Computed values

1. Al substituting for Si at the coincidence interface of C54 TiSi2(001) with Si-terminated 3C-SiC(111), one solute atom per 0.59 nm², matched at 3:7 surface cells, rotated by 10.7°, SiC strained by 1.6% and 1%, with a the shortest axis and c the longest: r²SCAN (remark: not checked against measurements; an idealized interface, with no sites tried inside the SiC) lowest segregation energy, referenced to a substitutional site in bulk TiSi2 (negative values favour segregation) -0.84 eV